Calculated properties

MnP-type PtSi by r2SCAN => density of electronic states g(E) within roughly 0.4 eV on either side of the Fermi level 0.223 states/eV per atom
Sc4RuPd3 (P4/mmm), Ir substituting for Ru, 1 in 4 by vdW-DF2 (remark: doubtful: it includes the strain energy of another functional's geometry) => substitution energy E_sub -0.8 eV
orthorhombic SiP2 (Pnma), sheet, 3 layers by HISS => E_vac − E_VBM 6.3 eV
Ni2Pt, (010) thin film, about 11 Å thick by PBEsol+SOC => WF 5.4 eV
tetragonal AlGa4Fe (I4/mcm) by PET-OMat-S (machine-learned potential) => average volume per atom 16 Å^3/atom
monoclinic ordered TaMo0.5W0.5S1.5Se2.5 (Cm) by vdW-DF-C09 => calculated bandgap 0.0 eV
VTaC2, (100) film, about 13 Å thick, with Nb for the outermost V by HSE06 => WF 3.5 eV
A15 IrMo3, In_Ir, 1 in 8 by LDA => density of electronic states g(E) within roughly 0.4 eV on either side of the Fermi level 1.032 states/eV per atom
triclinic CoBaP2O7 (P-1) by r2SCAN+rVV10 => highest spin moment of any atom 2.632 μB
orthorhombic CoCs2SiO4 (Cmc2_1) by PBEsol+U => highest spin moment of any atom 2.723 μB
(11-20) hexagonal Cu2NiCo3 surface (P-6m2), 6.2 Å film by PBEsol => density of electronic states g(E) within roughly 0.2 eV on either side of the Fermi level 1.037 states/eV per atom, near-EF spin polarization -66.26 %, highest spin moment of any atom 1.918 μB
(100) monoclinic ordered In0.5Ga0.5S0.5Se0.5 surface (P2/m), 14.2 Å film by PBEsol => avg. NN distance rNN 2.445 Å, geometric slab thickness excluding atomic radii 12.35 Å, minimum interatomic distance 2.292 Å
Pt6Ni5Al (C2/m) by BEEF-vdW (remark: doubtful: it includes the strain energy of another functional's geometry) => enthalpy of formation -0.2 eV atom⁻¹
double perovskite TiLa2MgO6, Br_O (site 3 of 3), 1 in 24 by PBEsol => M_tot per cell 1 μB, highest spin moment of any atom 0.191 μB
(100) tetragonal MnTaTi surface (I4mm), 10.6 Å film by r2SCAN => WF 3.8 eV
rhombohedral Ag2NaSbBr6 (R3), neutral Cu_i, 30-atom cell, from the pure elements by r2SCAN+D3(BJ) => defect formation energy 1.7 eV
(11-20) rhombohedral Ni2FeMn surface (R3m), 7.3 Å film by r2SCAN => total magnetic moment per atom 2.0 Bohr magnetons per atom
monoclinic NiMnNa2O4 (P2/m), neutral Mn_Ni, 32-atom cell by HSE03 => calculated largest gap near EF 0.841 eV, calculated E_LUMO − E_HOMO 0.000 eV, M_tot per cell 23 μB, highest spin moment of any atom 3.489 μB
(110) tetragonal In3Te surface (P4/mmm), 13.9 Å film by r2SCAN+SOC => surface energy σ 0.3 J m⁻²
monoclinic Ni4TiZrHfP4 (Pm) by PBEsol (remark: doubtful: the average over energy may be far from the value at the Fermi level itself, and can even change the other way) => density of electronic states g(E) within roughly 0.4 eV on either side of the Fermi level 0.389 states/eV per atom
(11-20) rhombohedral CeCsS2 surface (R-3m), 4.2 Å film by PBEsol => surface energy σ 0.5 J m⁻²
tetragonal ScYN2 (I4_1/amd) by PBEsol (remark: without LO-TO splitting) => highest phonon wavenumber at q = 0 (without LO–TO splitting) 482 cm⁻¹
(110) tetragonal ZnCrZr2 surface (P4/mmm), 9.2 Å film by r2SCAN+rVV10 => calculated bandgap 0.0 eV
orthorhombic Ag3Pd4Ni (Fmmm) by r2SCAN => density of electronic states g(E) within roughly 0.4 eV on either side of the Fermi level 0.664 states/eV per atom, near-EF spin polarization -34.53 %, highest spin moment of any atom 0.966 μB
(010) orthorhombic Zn2Ag5Ba surface (Immm), 11.4 Å film by BLYP => calculated bandgap 0.0 eV
orthorhombic SrBa2Cl6 (Immm) by HISS => calculated largest gap near EF 7.401 eV, calculated E_LUMO − E_HOMO 7.401 eV
cubic Zn4PdY (F-43m), Cu_Pd, 1 in 4 by r2SCAN => density of electronic states g(E) within roughly 0.4 eV on either side of the Fermi level 0.477 states/eV per atom
cubic ordered PuSb0.25P0.75 (Pm-3m) by PBEsol => Poisson's ratio νH in the Hill approximation 0.252, longitudinal wave velocity of the polycrystalline aggregate 3.763 km/s, polycrystalline transverse sound velocity 2.167 km/s, Debye temperature ΘD from the average sound velocity 249.3 K
LaYCo2 (Amm2), neutral Co-on-Y antisite, 28-atom cell, from the pure elements by HSE06 (remark: doubtful: it includes the strain energy of another functional's geometry) => defect formation energy -6.4 eV
monoclinic AsP (C2/m), atomically thin sheet, 1 layer by HSE06+BSE => binding energy of the lowest Q = 0 exciton 0.690 eV, energy of the lowest optically active exciton 1.938 eV
tetragonal NiPdGe (P4/nmm), Ga_Ni, 25% Ga by rev-vdW-DF2 => density of electronic states g(E) within roughly 0.4 eV on either side of the Fermi level 0.562 states/eV per atom
Ca2MgPAs (Cmc21) by PET-MAD-S 1.6+D3(BJ) (machine-learned potential) => lowest ω_opt(Γ) (< 0 if imaginary) 101.4 cm⁻¹